Simulation summary

monoclinic NaSbS2 by r²SCAN, averaged at 300 K => mean hole mass 0.449 mₑ